| crystal | space group | case | functional | remark | result |
|---|---|---|---|---|---|
| α-quartz silicon dioxide | P3_221 | gallium on the silicon site, in its lowest form at each charge | HSEsol | not checked against measurements | relaxation volume (charge +1, Fermi level at the valence band top) 6.5 Å³; relaxation volume (charge +1, Fermi level at the conduction band bottom) 23.2 Å³ |
| freestanding (0001)-oriented film of wurtzite ZnO (P63mc, 4 cation layers thick) | - | 2×2 cell, with 1 × (O²⁻ added on the positive face and O²⁻ taken off on the negative face) per 36 Å² cell | one-shot HSE06 on r2SCAN+rVV10 orbitals and geometries | not checked against measurements; the k-mesh can miss a band edge | ionisation energy (polarization's positive face) 6.94 eV; ionisation energy (polarization's negative face) 6.98 eV; electron affinity (polarization's positive face) 5.36 eV; electron affinity (polarization's negative face) 5.40 eV; calculated band gap (counting any surface states) 1.6 eV |
| amorphous InGaZnO4 generated with a cooling rate of 3 K/ps | - | H atom (of a hydroxyl; nearest O at 0.972 and 2.03 Å; its O has Zn at 1.97 Å (which has 4 O), Zn at 1.99 Å (5 O)) at interstitial H (charge +1; as a hydroxyl; nearest metals Zn at 2.4 Å, Zn at 2.5 Å, In at 2.7 Å, Ga at 2.7 Å and Zn at 2.8 Å) | r2SCAN | such values missed their lab check, which had only other elements; a learned potential made the glass; includes a lasting rearrangement of the glass | quadrupole coupling C_Q of ²H 0.273 MHz; field-gradient asymmetry η 0.08 |
| silicon | Fd-3m | Si knock-on, bonded to 4 Si, 144-atom cell at 0 K, kicked about 3° off [-3-1-1], 57° from pointing at a bonded neighbour, on a line that passes 0.2 Å from the Si atom 4.5 Å ahead, one trajectory after a recoil of 22.6 eV | r2SCAN molecular dynamics | - | potential energy over the perfect crystal's (at 36.27 fs) 11.19 eV; potential energy over the perfect crystal's (at 54.68 fs) 12.25 eV; potential energy over the perfect crystal's (at 81.8 fs) 17.78 eV |
| the gas-phase ligand exchange WF6 + BH3 → WHF5 + BH2F | - | - | r2SCAN-D4//ωB97X-D3(BJ) (ωB97X-V for some structures) | not checked against measurements | transition-state enthalpy at 298 K (relative to the separated reactants, singlet path, step 2 of 2) 22.7 kJ/mol |
| wurtzite GaN with Mg on 4.17% of the cation sites and Nb on 2.08% of the cation sites | - | stress-free, one quasi-random Ga45Mg2NbN48 cell | r2SCAN | not checked against measurements | electromechanical coupling kt² 1.7 % |
| a-Si3N4 with 4.3 NH2/nm² and 4.3 NH/nm² | - | reaction N-H* + MoO2Cl2 → N-MoO2Cl* + HCl at a full inhibitor layer of butanoic acid (bound by nPrCOOH + NH2* → C4H7O2* + NH3; 4.3 per nm²), 1.16 nm² cell, gas at 10 Pa | transition-state theory on rev-vdW-DF2//r2SCAN+rVV10 | not checked against measurements; its edge-sharing tetrahedra may be unusually reactive; one patch of a glass that a learned potential made; the slab has a lower form; with estimated vibrations | log10 of the net rate per site in s⁻¹, ignoring competing reactions (250 °C) -6.9; log10 of the net rate per site in s⁻¹, ignoring competing reactions (400 °C) -5.5; log10 of the net rate per site in s⁻¹, ignoring competing reactions (550 °C) -4.5 |
| the reaction CHC(O)O* → CO2* + CH* on Ir(111) | - | - | RPBE//rev-vdW-DF2 | not checked against measurements | reaction energy (each species adsorbed separately) -1.05 eV |
| a-In–Ga–Zn–O with cation ratio In:Ga:Zn = 10:1:1 | - | O atom (neighbours Zn at 1.99 Å (which has 4 O), In at 2.17 Å (5 O), In at 2.28 Å (6 O), In at 2.38 Å (6 O); 2.6 Å from the defect) at an O vacancy (charge +2; the missing O was bonded to 3 In; nearest metals In at 2.4 Å, In at 2.6 Å, In at 2.9 Å, In at 2.9 Å and Zn at 3.2 Å) | r2SCAN | such values missed their lab check; a learned potential made the glass | quadrupole coupling C_Q of ¹⁷O 2.48 MHz; field-gradient asymmetry η 0.60 |
| SiF3CH3 adsorbed on the Si-terminated C54 TiSi2(111) surface | - | - | optB88-vdW//rev-vdW-DF2 | the same calculation in rev-vdW-DF2 missed its lab check | adsorption energy (negative if bound) -0.36 eV; formation energy (against CH4(g), SiH4(g), HF(g) and H2(g)) -4.38 eV |
| isolated system of one neutral sodium atom and one neutral rhodium atom | - | lowest electronic state found, relative to the separate atoms | scalar-relativistic ωB97M-V | not checked against measurements | interaction energy (1.8 Å apart) 1.878 eV; interaction energy (2 Å apart) 0.277 eV; interaction energy (2.2 Å apart) -0.696 eV; interaction energy (2.4 Å apart) -1.190 eV |
| second transition state in the aqueous oxidation of the Si-Si bond of Si(SiH3)(NH2)(OH)-SiH3 (a cluster model of silicon with nitrogen) by H2O2 | - | 3 further explicit waters, etchant at 1 mol/L, multistep oxidation; at this point: Si-O forms, Si-Si breaks, O-O breaks and H transfer | B3LYP-D4/C-PCM | - | Si-Si distance (bond to the leaving group) 2.490 Å; magnitude of the imaginary frequency 508 cm-1 |
| isolated system of one neutral scandium atom and one neutral gallium atom | - | lowest electronic state found, relative to the separate atoms | scalar-relativistic r2SCAN | not checked against measurements | interaction energy (1.8 Å apart) 2.893 eV; interaction energy (2 Å apart) 0.517 eV; interaction energy (2.2 Å apart) -0.767 eV; interaction energy (2.4 Å apart) -1.334 eV |
| reaction Ru(acac)3* → Ru(CH3C(O)CHC(CH2)O)(acac)2* + H* on Ru(0001) precovered with 3.8 NH per nm² | - | 1.59 nm² cell, acac: acetylacetonate | rev-vdW-DF2 | this method missed its lab check on clean surfaces' barriers | activation barrier from the adsorbed reactant 0.13 eV; energy of the transition state less that on the clean surface, both relative to the gas 0.97 eV |
| C49 zirconium disilicide | - | - | PBEsol | not checked against measurements | product ρλ of resistivity and mean free path (constant mean free path, along a) 22.8 ×10⁻¹⁶ Ω m²; product ρλ of resistivity and mean free path (constant mean free path, along b) 40.5 ×10⁻¹⁶ Ω m²; product ρλ of resistivity and mean free path (constant mean free path, along c) 18.7 ×10⁻¹⁶ Ω m²; product ρλ of resistivity and mean free path (constant mean free path, averaged over directions) 24.6 ×10⁻¹⁶ Ω m² |
| gas-phase dissociative electron attachment e⁻ + RhCp(CO)2 → Rh(CO)2 + Cp⁻ | - | - | B2GP-PLYP-D3(BJ)//ωB97X-D3(BJ) | not checked against measurements | thermochemical threshold energy at 0 K 2.26 eV |
| TiO2:Zn,Sb (rutile, 1 Zn_Ti + 2 Sb_Ti in 8 f.u.) | - | lowest arrangement found, stress-free, space group Imm2, the ideal rutile cell's axes a ≤ b | PBEsol | not checked against measurements; its symmetry isn't settled; one mode may be slightly unstable; undoped rutile TiO2 comes out much too soft; includes local shifts around the defects | mean polar displacement of Ti along a 0.000 Å; mean polar displacement of Ti along b 0.000 Å; mean polar displacement of Ti along c 0.034 Å |
| metal-ferroelectric-metal stack of (001)-oriented P4mm PbTiO3 and Pt(001) electrodes at zero bias | - | 17 cation planes thick, ending in PbO, at -1% biaxial strain, fcc Pt strained to fit the film, abrupt single-domain model | PBEsol with a finer k-mesh on r2SCAN+rVV10 geometries | the same calculation in r2SCAN+rVV10 missed its lab check; includes any change in the interface's bonding | change in the electron barrier on polarization switching (pointing away from the electrode minus toward it) 0.40 eV |
| Ga2O3 (amorphous) | - | O atom (of a hydroxyl; neighbours Ga at 1.93 Å (which has 5 O), Ga at 1.96 Å (5 O); H at 0.981 Å; 0.98 Å from the defect) at interstitial H (charge -1; as a hydroxyl; nearest metals Ga at 2.4 Å, Ga at 2.5 Å, Ga at 2.5 Å, Ga at 2.6 Å and Ga at 2.7 Å) | r2SCAN | such values missed their lab check; a learned potential made the glass; metals trap two of the electrons, and in HSE06 such forms are almost never as stable as charge +1; includes a lasting rearrangement of the glass | quadrupole coupling C_Q of ¹⁷O 4.53 MHz; field-gradient asymmetry η 0.58 |
| cubic strontium titanium oxide | Pm-3m | silicon on the titanium site | r2SCAN with HSE06 band edges + a polaron self-interaction correction | a charge may not be stable | zero phonon line (electron capture at charge +1) 2.67 eV; relaxation energy (electron capture at charge +1) 1.07 eV; mean phonon energy (electron capture at charge +1) 60 meV; lower bound on the Huang Rhys factor (electron capture at charge +1) 17.8; classical barrier to nonradiative capture (electron capture at charge +1) 0.59 eV; emission width at 300 K (electron capture at charge +1) 0.66 eV |
| hafnium dioxide | P2_1/c | baddeleyite structure, axes a < b < c, β = 100°, in shear on (011) along [-100], other stresses relaxed | r2SCAN | this method missed its lab check; the functionals may not fail in the same way | ideal shear strength (first peak of the true stress) 16.9 GPa; ratio of the ideal strength to the shear modulus 0.151 |
| gas-phase reaction Si(CH3)3(NHSi(CH3)3) + SiF(OSiH3)3 → SiF(CH3)3 + Si(CH3)3(NHSi(OSiH3)3) | - | second reactant: a molecular model of a fluoride; surface modeled: silica | ωB97M-V//ωB97X-D3(BJ) | - | Eckart tunneling factor at the highest transition state (100 °C) 1; Eckart tunneling factor at the highest transition state (200 °C) 1; Eckart tunneling factor at the highest transition state (300 °C) 1; Eckart tunneling factor at the highest transition state (400 °C) 1 |
| Mg_Ga–O_N complex at the 180° domain wall lying in the (10-10) plane of wurtzite GaN | - | the zigzag inversion boundary IDB*, charge 0, defect at (0.333, 0.667, 0) and (0.333, 0.667, -0.5) of the non-polar parent's cell, one defect per 99 Å² of wall, wall moving held flat | r2SCAN on r2SCAN+rVV10 geometries | not checked against measurements | barrier for the wall to step through the defect (easier direction) 3.230 eV; barrier for the wall to step through the defect (harder direction) 3.254 eV; highest overall climb for the wall to pass the defect (easier direction) 3.512 eV; highest overall climb for the wall to pass the defect (harder direction) 3.895 eV; barrier for the same area of wall without the defect 3.418 eV |
| Ti(CH3CH(CH2)CH3)Cl3* → TiCl3* + CH3CH(CH2)CH3* on the Al-terminated Al3Ti(110) surface | - | - | harmonic transition-state theory on rev-vdW-DF2 | this method missed its lab check on barriers | log10 of the forward rate constant in s⁻¹ (200 °C) 7.9; log10 of the forward rate constant in s⁻¹ (300 °C) 9.0; log10 of the forward rate constant in s⁻¹ (400 °C) 9.7; log10 of the backward rate constant in s⁻¹ (300 °C, per site at unit coverages) 9.9 |
| gas-phase dissociative ionization e⁻ + SbH2Ph → SbH2⁺ + Ph + 2 e⁻ | - | - | ωB97M-V//ωB97X-D3(BJ) | not checked against measurements | thermochemical threshold energy at 0 K 11.44 eV |
| first intermediate in the aqueous cleavage of the Hf-N bond of Hf(OH)3-NH2 (a cluster model of the oxidised surface of a nitride of Hf) by H2O2 (keeping its O-O bond) | - | 3 further explicit waters, etchant at 1 mol/L, a path on which the metal first binds the new group; at this point: with the bond whole and a new group other than water on the metal | B3LYP-D4/C-PCM | - | Hf-N distance (bond to the leaving group) 2.395 Å |
| the reaction Rh(cyclo[C(CH2)CHCHCHCH])* → Rh* + cyclo[C(CH2)CHCHCHCH]* on Rh(211) | - | - | rev-vdW-DF2 | this method missed its lab check | activation barrier from the adsorbed reactant 0.48 eV |
| asymmetric 48.9° grain boundary (1 -4 0)/(-10 -2 7) (Σ51) in bcc Mo | - | - | r2SCAN | - | radius of the largest interstitial hole, to the nearest nucleus 2.20 Å |
| a-In–Ga–Zn–O with cation ratio In:Ga:Zn = 1:4:1 | - | O atom (neighbours Ga at 1.82 Å (which has 4 O), Ga at 1.94 Å (5 O), Ga at 1.95 Å (4 O); 4.22 Å from the defect) at an O vacancy holding one H (charge 0; as H on metal; the missing O was bonded to 1 In and 3 Ga; nearest metals Ga at 1.8 Å, Ga at 2.0 Å, Ga at 2.4 Å, In at 2.5 Å and Ga at 3.3 Å) | r2SCAN | a learned potential made the glass; this form is never the stable one in HSE06 | net s spin on the atom (in its PAW sphere) 0.009 electrons; net p spin on the atom (in its PAW sphere) 0.061 electrons |
| transition state of the gas-phase reaction Ru(C6H6) + Si(OH)(NH2)3 → RuH(OSi(NH2)3)(C6H6) | - | triplet path; second reactant: a molecular model of a silanol on nitride; surface modeled: silicon nitride | ωB97X-D3(BJ) | another of the model's groups binds in the highest saddle, which may lie too low | magnitude of the imaginary frequency 699 cm-1; Ru-N distance (additional bond between the two reactants) 2.16 Å; Ru-N Mayer bond order (additional bond between the two reactants) 0.45; total Hirshfeld charge on the first reactant's atoms 0.31 e; net spin population on the first reactant's atoms 1.50 |
| polar orthorhombic (Pca21) Hf0.5Zr0.5O2 with La on 6.25% of the cation sites and compensating vacancies on 1.56% of the O sites | - | (111) film at +1% biaxial strain, one quasi-random Hf15Zr15La2O63 cell, single domain, axis 1 the long one and 3 along the polarization as counted from fluorite | r2SCAN+rVV10 | not checked against measurements | elastic constant C11 326 GPa; elastic constant C22 357 GPa; elastic constant C33 359 GPa; elastic constant C23 118 GPa; elastic constant C13 97 GPa; elastic constant C12 122 GPa |
| 2H-phase WSe2 (P63/mmc) with 2% Ta-for-W substitution (dopant concentration 3.2×10²⁰ cm⁻³) | - | bulk layered crystal, periodic array of neutral dopants, at the undoped r2SCAN+rVV10 lattice, no spin-orbit coupling | TASK on r2SCAN+rVV10 geometries | not checked against measurements | Fermi level below the valence band edge (undoped host with as many holes in rigid bands) 0.210 eV; density of states at the Fermi level (undoped host with as many holes in rigid bands) 2.4e+21 per eV per cm³ |